Computed values

PW91 run on tetragonal Al2AsN (P4/mmm, No. 123) (remark: doubtful: it includes the strain energy of another functional's geometry) finished: mixing energy relative to AlN and AlAs in the Fm-3m structure = 780.1 meV per atom